Ni₂AgIn (space group P-3m1), magnesium on the indium site (Mg_In) (6-fold site), 1-in-9 replacement by r²SCAN+rVV10 => electronic DOS in a window of about ±0.4 eV centered on the Fermi energy 0.802 states/eV per atom
Ga₃AlP₂SbAs (space group P1) by HSE06 => mean bond length at the As site for 4-fold coordination 2.472 Å
YPt₂In, (010)-oriented film, around 9 Å in thickness, indices relative to the ordered structure's axes, outermost In exchanged for Cd by HISS => E_vac − EF 4.12 eV
CrWCN (space group P3m1) by MACE-MPA-0 (machine-learned potential) (remark: without LO-TO splitting) => highest optical phonon frequency at Γ 454 cm⁻¹
Nb₂IrSi₂ (space group C2/m) by r2SCAN => electronic DOS in a window of about ±0.4 eV centered on the Fermi energy 0.439 states/eV per atom
Cd₄HgSeTe₄ (space group P1), zinc on the cadmium site (Zn_Cd) (site 4 of 4), 1-in-12 replacement by HISS => calculated widest DOS gap near the Fermi level EF 1.414 eV, calculated energy separation between the highest filled and lowest empty states 1.414 eV
K₂Cd₂STe₂ (space group C2/m), neutral tellurium interstitial (Teᵢ), calculated in a cell of 28 atoms by DD-r²SCANH => calculated widest DOS gap near the Fermi level EF 2.468 eV, calculated energy separation between the highest filled and lowest empty states 2.468 eV
Ge6Se5S (space group Imm2) by rev-vdW-DF2 => electronic DOS in a window of about ±0.4 eV centered on the Fermi energy 0.109 states/eV per atom, ΔE_mix vs. Amm2 GeS and Amm2 GeSe 3.203 meV/atom